crystal; space group; theory; remark; energy relative to the Imm2 order with 33% unlike pairs [meV/atom]
intermetallic Sc₂HfZr₃Al₆; P1, triclinic; N12; doubtful: it includes the strain energy of another functional's geometry; -3.316